compound & system & functional & remark & segregation energy from the 6th to the 2nd atomic layer, negative if favorable [eV] \\
\hline
clean GaN(0001)-2×2 with Ga adatoms & neutral Sb atom on N's site, 1.05 nm² cell & rev-vdW-DF2//r²SCAN+rVV10 & r2SCAN+rVV10 missed its lab check; a structure isn't fully relaxed; includes a rearrangement of the surface; its electronic state is in doubt & -3.36 \\